CsMgF3 (space group Pm-3m) | r2SCAN | ⟨V_Bader⟩(Cs): 26.8 Å³ | ⟨V_Bader⟩(Mg): 5.0 Å³ | ⟨V_Bader⟩(F): 14.0 Å³
(H5O2)2(SO4) (space group P-421c, tetragonal) | r²SCAN+rVV10 | ⟨V_Bader⟩(H): 1.5 Å³ | ⟨V_Bader⟩(S): 3.6 Å³ | ⟨V_Bader⟩(O): 18.0 Å³
SrCa10Ag3 (space group Fm-3m) | r2SCAN | ⟨V_Bader⟩(Sr): 31.8 Å³ | ⟨V_Bader⟩(Ca): 28.7 Å³ | ⟨V_Bader⟩(Ag): 69.3 Å³
Y2Ni4AuAs3 (yttrium nickel gold arsenide) (space group P-4m2, tetragonal) | r2SCAN | ⟨V_Bader⟩(Y): 15.0 Å³ | ⟨V_Bader⟩(Ni): 13.3 Å³ | ⟨V_Bader⟩(Au): 20.5 Å³ | ⟨V_Bader⟩(As): 19.2 Å³
Rb3PuF6 (rubidium plutonium fluoride) (space group C2, monoclinic) | r²SCAN+U | ⟨V_Bader⟩(Rb): 27.7 Å³ | ⟨V_Bader⟩(Pu): 19.6 Å³ | ⟨V_Bader⟩(F): 19.0 Å³
InZrTaO6 (indium zirconium tantalum oxide) (space group P-31c, trigonal) | r2SCAN | ⟨V_Bader⟩(In): 12.1 Å³ | ⟨V_Bader⟩(Zr): 10.1 Å³ | ⟨V_Bader⟩(Ta): 9.0 Å³ | ⟨V_Bader⟩(O): 13.4 Å³
half-Heusler TiPdSn (space group F-43m, cubic) | r2SCAN | ⟨V_Bader⟩(Ti): 11.7 Å³ | ⟨V_Bader⟩(Pd): 23.2 Å³ | ⟨V_Bader⟩(Sn): 23.8 Å³
Y2Zn7In (space group P-4m2) | r2SCAN | ⟨V_Bader⟩(Y): 17.1 Å³ | ⟨V_Bader⟩(Zn): 18.3 Å³ | ⟨V_Bader⟩(In): 22.8 Å³
YMnCoSi2 (yttrium manganese cobalt silicide) (space group I-4m2, tetragonal) | r2SCAN | ⟨V_Bader⟩(Y): 14.4 Å³ | ⟨V_Bader⟩(Mn): 12.6 Å³ | ⟨V_Bader⟩(Co): 14.3 Å³ | ⟨V_Bader⟩(Si): 17.8 Å³
MnRuRhGa intermetallic (space group F-43m, cubic) | r2SCAN | ⟨V_Bader⟩(Mn): 9.8 Å³ | ⟨V_Bader⟩(Ru): 16.4 Å³ | ⟨V_Bader⟩(Rh): 16.4 Å³ | ⟨V_Bader⟩(Ga): 11.1 Å³
Na2Ni2TiS4 (sodium nickel titanium sulfide) (space group C2/m, monoclinic) | r2SCAN | ⟨V_Bader⟩(Na): 9.1 Å³ | ⟨V_Bader⟩(Ni): 11.5 Å³ | ⟨V_Bader⟩(Ti): 9.2 Å³ | ⟨V_Bader⟩(S): 25.4 Å³
TaNb5Te12 (tantalum niobium telluride) (space group C2/m, monoclinic) | r²SCAN+rVV10 | ⟨V_Bader⟩(Ta): 15.7 Å³ | ⟨V_Bader⟩(Nb): 15.5 Å³ | ⟨V_Bader⟩(Te): 33.4 Å³
Na3Fe2Cl8 (sodium iron chloride) (space group C2/m, monoclinic) | r²SCAN+U+rVV10 | ⟨V_Bader⟩(Na): 9.1 Å³ | ⟨V_Bader⟩(Fe): 12.3 Å³ | ⟨V_Bader⟩(Cl): 33.4 Å³
Ba2InSn8 (space group P-1) | r2SCAN | ⟨V_Bader⟩(Ba): 28.9 Å³ | ⟨V_Bader⟩(In): 27.7 Å³ | ⟨V_Bader⟩(Sn): 33.2 Å³
RhGe2Te2Se2 (space group C2/m, monoclinic) | r²SCAN+rVV10 | ⟨V_Bader⟩(Rh): 17.8 Å³ | ⟨V_Bader⟩(Ge): 17.6 Å³ | ⟨V_Bader⟩(Te): 29.4 Å³ | ⟨V_Bader⟩(Se): 28.3 Å³
C13H17N3O (space group Cc) | r²SCAN+rVV10 | ⟨V_Bader⟩(C): 7.9 Å³ | ⟨V_Bader⟩(H): 6.3 Å³ | ⟨V_Bader⟩(O): 12.0 Å³ | ⟨V_Bader⟩(N): 19.1 Å³